r²SCAN run on NaLiBa2H6 (P4/mmm), substitutional Cd on the Na site (CdNa), substituted fraction x = 1/4 finished: unit-cell parameter a = 4.123 Å, unit-cell parameter c = 8.255 Å, doped-site bond distance d_avg, averaged over the 6 nearest neighbours = 1.995 Å, per-atom volume change ΔV/V_0 = 0.113 %
DD-r²SCANH run on zircon-type ZrSiO4, substitutional Ir on the Zr site (IrZr), substituted fraction x = 1/6 (remark: doubtful) finished: theoretical largest gap near E_F = 3.343 eV; vs observed: undoped ZrSiO4 (body-centred tetragonal, I41/amd): band gap 6.5 eV (approximate)